{"compound": "2H-tungsten diselenide", "system": "Mo_W–P_Se center, 2H polytype, at the measured lattice, charge 0, Cs symmetry, local vibrational mode: the highest of 3, mainly a stretch of Mo-P", "method": "DFT-r2SCAN", "harmonic wavenumber [cm⁻¹]": 367}
{"compound": "clean Ru(0001) surface", "system": "band of the rock of CH3 bonded to C (mixed with the O-C stretch of CH bonded to two C and O; the 2nd highest in wavenumber of 4 such; one mode per cell) at the reacting site after the step AlMe2(OiPr) → AlMe(OiPr)* + Me*, 1.0 nm² cell", "method": "r2SCAN+rVV10", "remark": "such values missed their lab check in r2SCAN+rVV10; the product may have lower forms", "harmonic wavenumber [cm⁻¹]": 1116}
{"compound": "wurtzite gallium nitride", "space_group": "P63mc", "system": "F_i–F_i center, charge -2, Cs symmetry, local vibrational mode: the 3rd highest of 3 found about its light atoms, shared by the defect's F and F, in a phonon gap", "method": "HSE06 at r2SCAN's lattice", "remark": "its lab check passed, but had no case like this", "harmonic frequency calculated in the 72-atom host supercell with one k-point [cm⁻¹]": 355}
{"compound": "Ir(111), with a quarter layer of O in fcc hollows (2×2)", "system": "band of the symmetric Ru-C stretch of CH bonded to two C and Ru (one mode per cell) at the reacting site after the step RuCp2 → Ru(C5H5)* + C5H5*, 1.0 nm² cell", "method": "DFT-PBEsol", "remark": "such values missed their lab check in r2SCAN+rVV10; the product may have lower forms", "harmonic wavenumber [cm⁻¹]": 352}
{"compound": "tungstenite (tungsten disulfide)", "space_group": "P63/mmc", "system": "C_S–Mo_W center, 2H polytype, at the measured lattice, charge 0, Cs symmetry, local vibrational mode: the 3rd highest of 5, mainly a stretch of Mo-C", "method": "DFT-PBEsol", "harmonic wavenumber [cm⁻¹]": 620}
{"compound": "β-silicon carbide", "system": "P_Si–V_Si center, 3C polytype, charge -1, Cs symmetry, local vibrational mode: the 2nd highest of 3, mostly of atoms other than the defect's P, in a phonon gap", "method": "HSE06 at r2SCAN's lattice", "remark": "its lab check passed, but had no case like this", "harmonic wavenumber [cm⁻¹]": 728}
{"compound": "α-cristobalite SiO2(101) with 4.9 single silanols per nm²", "system": "band of the antisymmetric C-H stretch of CH3 bonded to Si (4 modes per cell) at the reacting site after the step O-H* + SiMe3(NC4H8) → O-SiMe2(NC4H8)* + CH4, 1.6 nm² cell", "method": "rev-vdW-DF2", "remark": "such values missed their lab check in r2SCAN+rVV10; the product may have lower forms", "intensity-weighted mean harmonic frequency [cm⁻¹]": 3017}
{"compound": "amorphous InGaZnO4 with 6.9 OH per nm²", "system": "gain peak (mostly the antisymmetric C-H stretch of CH3 bonded to Si) in the infrared difference spectrum (after less before, reacting groups only, field normal to the surface, 20 cm-1 line width) of the step O-H* + SiMe3(NMe2) → O-SiMe3* + HNMe2, 1.2 nm² cell", "method": "r2SCAN+rVV10", "remark": "such values missed their lab check in r2SCAN+rVV10; one small patch, and a learned potential made the glass; the product may have lower forms", "harmonic wavenumber [cm⁻¹]": 3092}
{"compound": "hydroxylated m-HfO2(-111) (2.3 terminal OH and 2.3 μ-OH per nm²)", "system": "band of the antisymmetric C-H stretch of CH3 bonded to Al and Hf (one mode per cell) at the reacting site after the step O-H* + AlMe3 → O-AlMe2* + CH4, 1.3 nm² cell", "method": "DFT-PBEsol", "remark": "such values missed their lab check in r2SCAN+rVV10; the product may have lower forms", "harmonic wavenumber [cm⁻¹]": 3044}
{"compound": "wurtzite AlN", "space_group": "P63mc", "system": "B on Al's site next to interstitial N, charge +2, Cs symmetry, local vibrational mode: the 2nd highest of 5", "method": "PBEsol at r2SCAN's lattice", "harmonic wavenumber [cm⁻¹]": 1143}
{"compound": "Ge(100)-(2×1) with coadsorbed SH and H (one pair per dimer, all SH along one edge of the dimer row)", "system": "band of the Ge-S stretch of SH bonded to Ge (mixed with the Ge-S stretch of S bonded to Ge and Si; 2 modes per cell) at the reacting site after the step S-H* + SiMe3(NMe2) → S-SiMe3* + HNMe2, 1.3 nm² cell", "method": "r2SCAN+rVV10", "remark": "the product may have lower forms", "intensity-weighted mean harmonic frequency [cm⁻¹]": 374, "harmonic freq. (deuterated, H → D) [cm⁻¹]": 369}
{"compound": "β-Si3N4(0001) covered with NH2 (6.0 nm⁻²) and NH (6.0 nm⁻²)", "system": "band of the Si-N stretch of NH2 bonded to Si (mixed with the motion of the slab's own bonds; 5 modes per cell) at the reacting site before the step Mo(CO)6 → Mo(CO)5* + CO, 1.5 nm² cell", "method": "DFT-PBEsol", "remark": "such values missed their lab check in r2SCAN+rVV10", "intensity-weighted mean harmonic frequency [cm⁻¹]": 824}
{"compound": "zincblende indium phosphide", "system": "Be_In–P_In center, charge -1, Cs symmetry, local vibrational mode: the 13th highest of 13 found about its light atoms, mainly a stretch of P-P, in a phonon gap", "method": "DFT-r2SCAN", "remark": "its lab check passed, but had no case like this; further local modes may be missing; the cell may be too small", "harmonic wavenumber [cm⁻¹]": 193}
{"compound": "zincblende zinc selenide", "system": "In_Zn–N_Se center, charge 0, C3v symmetry, local vibrational mode: the highest of 2, mainly a stretch of In-N", "method": "DFT-r2SCAN", "harmonic wavenumber [cm⁻¹]": 544, "harmonic frequency calculated in the 64-atom host supercell with one k-point [cm⁻¹]": 541, "harmonic vibrational frequency with the defect's ¹⁴N replaced by ¹⁵N [cm⁻¹]": 527}
{"compound": "bixbyite In2O3", "space_group": "Ia-3", "system": "Mg on In's site next to N on O's site, charge +2, C1 symmetry, local vibrational mode: the 2nd highest of 2, in a phonon gap", "method": "RPBE at r2SCAN's lattice", "remark": "its lab check passed, but had no case like this; may lie within the host's longitudinal optical band", "harmonic wavenumber [cm⁻¹]": 271}
{"compound": "otherwise H-covered Si(001)-2×1", "system": "band of the antisymmetric Ge-H stretch of GeH3 bonded to Ge (mixed with the antisymmetric Ge-H stretch of GeH3 bonded to Si; 2 modes per cell) at the reacting site after the step Ge2H6(g) → GeH3* + GeH3* (at the two atoms of one dimer (bare Si and bare Ge)), 2.4 nm² cell", "method": "DFT-PBEsol", "remark": "the product may have lower forms", "intensity-weighted mean harmonic frequency [cm⁻¹]": 2087}
{"compound": "rhombohedral perovskite lanthanum aluminate", "system": "N_O–H_i center, charge 0, C1 symmetry, local vibrational mode: the highest of 2, mainly a stretch of N-H", "method": "RPBE at r2SCAN's lattice", "harmonic wavenumber [cm⁻¹]": 3457}
{"compound": "CuAu-I ordered InGaAs2", "space_group": "P-4m2", "system": "V_In–H_i center, In and Ga in alternate (001) planes (the real alloy is mostly random), charge -1, Cs symmetry, local vibrational mode: the 3rd highest of 3, a bend or wag of H across its bond to As", "method": "RPBE at r2SCAN's lattice", "harmonic frequency calculated in the 64-atom host supercell with one k-point [cm⁻¹]": 502}
{"compound": "MgO (magnesium oxide)", "space_group": "Fm-3m", "system": "B_Mg–F_O center, charge +2, Cs symmetry, local vibrational mode: the highest of 4", "method": "PBEsol at r2SCAN's lattice", "remark": "its lab check passed, but had no case like this", "harmonic wavenumber [cm⁻¹]": 1156}
{"compound": "alpha-quartz germanium dioxide", "system": "V_Ge–H_i center, charge -1, C1 symmetry, local vibrational mode: the 3rd highest of 5, mostly of atoms other than the defect's H and O, in a phonon gap", "method": "HSE06 at r2SCAN's lattice", "remark": "its lab check passed, but had no case like this", "harmonic frequency calculated in the 72-atom host supercell with one k-point [cm⁻¹]": 810}
{"compound": "bare Mo(110)", "system": "band of the wag of CH2 bonded to two Mo and N (mixed with the rock of CH3 bonded to N; one mode per cell) at the reacting site after the step NMe2* → MeN=CH2* + H* (earlier: NMe2 is adsorbed alone), 1.1 nm² cell", "method": "DFT-PBEsol", "remark": "such values missed their lab check in r2SCAN+rVV10; the product may have lower forms", "harmonic wavenumber [cm⁻¹]": 1167}
{"compound": "2H-molybdenum disulfide", "system": "O_S–Ti_Mo center, 2H polytype, at the measured lattice, charge -2, Cs symmetry, local vibrational mode: the highest of 3", "method": "DFT-PBEsol", "harmonic wavenumber [cm⁻¹]": 539}
{"compound": "Si0.5Ge0.5(100), with OH on each dimer's Si and H on its Ge, on alternate sides of the row", "system": "band of the rock of CH3 bonded to N (the 2nd highest in wavenumber of 3 such; 3 modes per cell) at the reacting site after the step O-H* + Hf(NMe2)4 → O-Hf(NMe2)3* + HNMe2, 1.2 nm² cell", "method": "rev-vdW-DF2", "remark": "one random arrangement of the alloy; the product may have lower forms", "intensity-weighted mean harmonic frequency [cm⁻¹]": 1113}
{"compound": "adsorbate-free α-Al2O3(0001)", "system": "band of the antisymmetric deformation of CH3 bonded to Si (the lower in wavenumber of 2 such; 5 modes per cell) at the reacting site after the step SiMe3Cl → SiMe3* + Cl*, 1.4 nm² cell", "method": "rev-vdW-DF2", "remark": "such values missed their lab check in r2SCAN+rVV10; other bonds also changed, which the equation doesn't show; the product may have lower forms", "intensity-weighted mean harmonic frequency [cm⁻¹]": 1395}